## m-ZrO₂ (-111) slab in vacuum (P21/c, 6 cation layers), clean surfaces, 2 Sc substituting for Zr and 1 O vacancy per 44 Å² cell, dopants in the central layers
PBEsol on r2SCAN+rVV10 geometries results
remark: not checked against measurements
solution energy of Sc taking up bixbyite Sc₂O₃ and giving off monoclinic ZrO₂: 0.716 eV per Sc
abs. change in face-to-face E_vac offset (doped vs. undoped): 0.11 eV

## m-Hf₀.₅Zr₀.₅O₂ (-111) slab in vacuum (P21/c, 6 cation layers), alternate hafnium and zirconium planes, bare faces, 2 scandium in place of hafnium and 1 oxygen vacancy per 44 Å² cell, dopants in the second cation layer
r2SCAN+rVV10 results
remark: not checked against measurements; includes a move of the O vacancy to the surface
solution energy of Sc taking up bixbyite Sc₂O₃ and giving off monoclinic HfO₂: 0.426 eV per Sc
change in vacuum-level discontinuity on dopant incorporation (surface near the dopants minus remote surface): -0.66 eV

## a free-standing (10-10) film of 6 cation layers cut from wurtzite (P63mc) AlN, 3×2 cell, bare, doped with 1 Sc for Al per 92 Å² cell, dopants in the second cation layer
r2SCAN+rVV10 results
remark: not checked against measurements
solution energy (taking up rock-salt ScN and giving off wurtzite AlN): 1.145 eV per Sc
change in vacuum-level discontinuity on dopant incorporation (surface near the dopants minus remote surface): -0.11 eV